Task: estimate the r2SCAN result for the (Ca_Ga–Ge_Ga) defect complex in monoclinic gallium sesquioxide (net charge 0, at one Ga lattice position having 6 O atoms 1.94 to 2.07 Å away and another having 4 O atoms 1.84 to 1.87 Å away) (remark: such values missed their lab check, which had only other elements).
Answer: initial-state Ga 2p core-level binding-energy shift relative to the perfect crystal (single atom 2.8 Å from the defect center, lower value of the 2 inequivalent sites at that distance) -0.07 eV, Ga 2p BE(defective) − BE(pristine), initial state only, single atom, higher-valued of 2 kinds of site at 2.8 Å from the defect centre 0.15 eV, initial-state chemical shift of the gallium 2p binding energy for one atom 4.1 Å from the centre of the defect, referenced to the perfect lattice 0.27 eV and initial-state chemical shift of the gallium 2p binding energy for one atom 4.2 Å from the centre of the defect, referenced to the perfect lattice -0.25 eV

Task: estimate the r2SCAN result for the (Cd_Ga–F_N) defect complex in wurtzite gallium mononitride (charge state +1) (remark: such values missed their lab check, which had only other elements).
Answer: initial-state chemical shift of the gallium 2p binding energy for one atom 2.6 Å from the centre of the defect, referenced to the perfect lattice 1.21 eV, Ga 2p binding-energy shift from the defect-free crystal in the initial-state approximation (average of 2 atoms 2.7 Å from the defect center) 1.21 eV, Ga 2p binding-energy shift from the defect-free crystal in the initial-state approximation (average of 2 atoms 3.9 Å from the defect center) 0.13 eV and Ga 2p binding-energy shift from the defect-free crystal in the initial-state approximation (average of 2 atoms 4.1 Å from the defect center) 0.12 eV